{"formula": "strontium barium hafnium oxide (SrBaHf₂O₆)", "sg": "Fm3̄m", "xc": "SCAN", "remark": "doubtful: it includes the strain energy of another functional's geometry", "enthalpy of formation [eV per atom]": -3.7}
{"formula": "Mo₃WSe₄Te₄", "sg": "Imm2", "case": "under biaxial strain of +2.25% in the (010) plane", "xc": "DFT (PBE)", "conduction-band effective mass [m_0]": 0.65}